Calculated properties

MgY2CoC (P4/mmm, tetragonal), substitutional Mn on the Co site, sublattice concentration 1/6 by DFT-r2SCAN -> DOS within ~0.4 eV of EF 0.507 states/eV per atom
LaCr6S8 (R-3), Se substituting for S (3-fold site), 1 in 16 by rVV10 -> DOS within ~0.4 eV of EF 0.446 states/eV per atom
LaPtAs (P63/mmc, hexagonal), substitutional Ag on the Pt site, sublattice concentration 1/8 by DFT (LDA) (remark: doubtful: it includes the strain energy of another functional's geometry) -> substitution energy E_sub 1.45 eV
AuIn (Cmcm), (001) surface, 12.8 Å film by DFT-HSE06 -> computed band gap 0.00 eV [experiment: bulk AuIn (phase not stated): band gap = 0 eV (a metal, no gap)]
ordered Zr0.75Ti0.25As (P3m1, trigonal), neutral As-site vacancy (site 1 of 4), calculated in a cell of 32 atoms by mBEEF -> DOS within ~0.4 eV of EF 0.467 states/eV per atom
YNiAl5 (P4/mmm) by DFT-HSE06 -> elastic constant C33 223.3 GPa, elastic constant C44 56.63 GPa, VRH Poisson's ratio 0.200
Cs2SeF2Cl4 (I4/mmm, tetragonal), substitutional Bi on the Se site, sublattice concentration 1/4 by DFT-PBEsol -> M_tot per cell 1 μB, maximum local spin moment 0.131 μB
Mo3ReS4Se4 (Pmm2), neutral Se vacancy (next to 1 Mo and 2 Re), 24-atom cell, from the pure elements by HSE06+D3(BJ) (remark: doubtful: it includes the strain energy of another functional's geometry) -> E_f 2.22 eV